| compound | case | functional | remark | +2/+1 CTL referenced to the 4H-SiC VBM [eV] |
|---|---|---|---|---|
| missing O atom near the interface of SiO2 with 4H-SiC(1-100) | 5.5 Å into the amorphous SiO2 from interface 2, at a site bonded to 2 Si | r2SCAN | one site in one model; a metastable level in HSE06; the same calculation in HSE06 missed its lab check | 0.59 |